Computed values

When trigonal Cr3ZrCN3 (P3m1) is calculated with PBEsol, the magnetic moment is 0.05 μ_B/atom. When tetragonal Fe2Pd (I4/mmm) is calculated with BLYP, the magnetic moment is 1.91 μ_B/atom. When monoclinic MnCl2 (C2/m) (+2% uniaxial strain along [100]) is calculated with rev-vdW-DF2, the magnetic moment is 0.00 μ_B/atom. When hexagonal MoVS2Se2 (P-6m2) is calculated with rev-vdW-DF2, the magnetic moment is 0.14 μ_B/atom. We ran HSE06 on an atomically thin sheet of CrSBr (+2.4% uniaxial strain in its plane, at right angles to a shortest lattice vector, other dimensions held) and found that its magnetic moment is 1.00 μ_B/atom. We ran PBE on monoclinic MnFeB8 (P2/m) (+1.5% shear strain between [100] and [010]) and found that its magnetic moment is 0.05 μ_B/atom. When M'-DyTaO4 (-1% uniaxial strain along [010]) is calculated with r2SCANh (remark: not the ground state), the magnetic moment is 0.83 μ_B/atom. When NiVAs2 (Pmn21) is calculated with LDA, the magnetic moment is 0.00 μ_B/atom. When trigonal CoNiIn (P3m1) (+1% biaxial strain in the (0001) plane) is calculated with PBE, the magnetic moment is 0.39 μ_B/atom. When L12 Fe3Pd is calculated with PBE, the magnetic moment is 2.08 μ_B/atom. When rhombohedral PdNi (R-3m) (-0.75% biaxial strain in the (0001) plane) is calculated with revTPSS, the magnetic moment is 0.51 μ_B/atom. We ran r2SCAN on tetragonal Mn6AlGaC2 (P4/mmm) (on the lattice of Mn6InGaC2) and found that its magnetic moment is 1.78 μ_B/atom.